Computed values

compound  symmetry  case  theory  result
WTaHfB2  Amm2, No. 38  -  r²SCAN  ΔHf -0.64 eV/atom
CsNa3Ga4Sb16  Pm  temperature: 600, bands: hse06, carriers: electrons, doping: 19  strained cells' stresses (r2SCAN+rVV10)  longitudinal elastic constant supplied to AMSET 48 GPa
Al3Os2MnGe2  P4/mmm, No. 123  -  r²SCAN  atomic volume 13.8 Å³ per atom
ScCu3S4  I-42m, No. 121  -  r²SCAN  Ep,mid/Ep,max of the three principal plasma energies 1; solar-weighted absorptance of a planar surface 69 %; daylight transmittance at a film thickness of 200 nm 15 %; −ε1/ε2 at 555 nm 0.00; R(555 nm) 16 %; polarised reflectance contrast ΔR at 555 nm 0 points
lithium gallium ditelluride  I-42d, No. 122  temperature: 300  Boltzmann equation in PET-MAD, on a structure that the potential relaxed and DFT didn't  average κL at room temperature (MLIP, BTE) 6.16 W m⁻¹ K⁻¹; maximum directional lattice thermal conductivity κ_lat at room temperature (BTE with MLIP force constants) 7.52 W m⁻¹ K⁻¹; lattice contribution to the thermal conductivity at room temperature, minimized over direction (Boltzmann equation, ML interatomic potential) 5.48 W m⁻¹ K⁻¹; ratio of maximum to minimum directional lattice thermal conductivity at room temperature from the Boltzmann transport equation with a machine learning interatomic potential 1.37; mean lattice contribution to the thermal conductivity at room temperature with all elements monoisotopic (Boltzmann equation, machine-learnt potential) 6.35 W m⁻¹ K⁻¹; average fractional linewidth Γ/ω at room temperature from the phonon BTE with an ML potential 1.03 %
gallium(II) oxide  Aea2, No. 41  temperature: 300  r²SCAN  largest principal value of the r2SCAN BTE lattice thermal conductivity tensor at room temperature 26.04 W m⁻¹ K⁻¹; isotopically pure average lattice thermal conductivity at room temperature (r2SCAN, BTE) 24.14 W m⁻¹ K⁻¹; r2SCAN BTE 4ph share of heat-carrying phonon scattering at room temperature 6.3 %; r2SCAN BTE mean free path Λ50 at 50% thermal conductivity accumulation at room temperature 127.9 nm; κL along a at room temperature (BTE, r2SCAN) 24.35 W m⁻¹ K⁻¹; κL along b at room temperature (r2SCAN, phonon BTE) 20.92 W m⁻¹ K⁻¹
Cu2NbTi3  P4mm, No. 99  -  r²SCAN  magnetization M 0.00 μB per atom
ZnBaCl2F2  Cmc2_1, No. 36  -  r²SCAN  magnetization M 0.00 μB per atom
In2Cs2Sb2I (017)  Immm, No. 71  -  r2SCAN+rVV10  surface energy 0.28 J/m^2
Fe2CoNi  P4/mmm  (110) surface  r²SCAN  workfunction 4.80 eV
TiGaSbO6  P4_2nm, No. 102  temperature: 300  r2SCAN+U  lattice thermal conductivity along the c axis at room temperature (BTE, r2SCAN+U) 16.49 W m⁻¹ K⁻¹
β-manganese(IV) oxide  -  -  r2SCAN+U with the gap of HSE06, with independent particles  extinction coefficient k of the film at 365 nm 0.50; index of refraction of the film at 365 nm 3.60